First-principles data

| compound | symmetry | method | magnetic moment [μB per atom] |
|---|---|---|---|
| NaLiTiCrSe4 | #10 | GGA-PBEsol | 0.5 |